Calculated properties

Si (silicon), complex of a substitutional Al dopant and a substitutional Pt dopant, ground-state configuration in each charge state
functional: DD-r²SCAN
relaxation volume (charge +1, Fermi level at the valence band top): 3.5 Å³
relaxation volume (charge +1, Fermi level at the conduction band bottom): 0.8 Å³
slope of the formation energy with tensile biaxial strain in the (001) plane (charge +1, Fermi level at the valence band top): -27 meV/%
slope of the formation energy with tensile strain under uniaxial stress along [110] (charge +1, Fermi level at the valence band top, minimum over orientations): -21 meV/%
slope of the formation energy with tensile strain under uniaxial stress along [110] (charge +1, Fermi level at the valence band top, maximum over orientations): -4 meV/%

ZnO (zinc oxide), Pt atom occupying a Zn lattice site, ground-state configuration in each charge state
functional: r²SCAN
remark: the spin is unsure; not checked against measurements
relaxation volume (charge 0): 8.2 Å³
slope of the formation energy with tensile biaxial strain in the (001) plane (charge 0): -200 meV/%
slope of the formation energy with tensile strain under uniaxial stress along [100] (charge 0, minimum over orientations): -104 meV/%
slope of the formation energy with tensile strain under uniaxial stress along [100] (charge 0, maximum over orientations): -27 meV/%

zincblende boron nitride, Ga at an interstitial site, in the lowest-energy configuration along its migration path
functional: r²SCAN
remark: a rival form or path lies close; not checked against measurements
relaxation volume (charge +1, Fermi level at the valence band top): 21.0 Å³
relaxation volume (charge +1, Fermi level at the conduction band bottom): 21.6 Å³

MgO (magnesium oxide), complex of a F atom occupying an O lattice site and a Li atom occupying a Mg lattice site, ground-state configuration in each charge state
functional: DD-r²SCAN
remark: not checked against measurements
relaxation volume (charge 0): 0.0 Å³
slope of the formation energy with tensile biaxial strain in the (001) plane (charge 0, minimum over orientations): -8 meV/%
slope of the formation energy with tensile biaxial strain in the (001) plane (charge 0, maximum over orientations): 4 meV/%
slope of the formation energy with tensile strain under uniaxial stress along [110] (charge 0, minimum over orientations): -4 meV/%
slope of the formation energy with tensile strain under uniaxial stress along [110] (charge 0, maximum over orientations): 2 meV/%